LaYO2(O2) (Cm) was studied in a fit to the RPA's screening (on r²SCAN's bands), where its reciprocal screening length equals 1.43 Å⁻¹.